Computed values

Nd2AlVO6 (space group P21/c) was studied in r2SCAN+U, where its effective electron mass in the b direction equals 1.7 m_e and its electron m* (∥ a) equals 4.0 m_e.